{"formula": "Si2Cl6 on N(CH3)2-covered, Si-terminated Mo3Si(110) (N(CH3)2 coverage 3.0 nm⁻²)", "case": "simulation cell of 1.35 nm² in the surface plane", "xc": "rev-vdW-DF2", "intramolecular Cl–Si bond length of the adsorbed species [Å]": 2.05, "d(Si–Si) in the adsorbate [Å]": 2.35}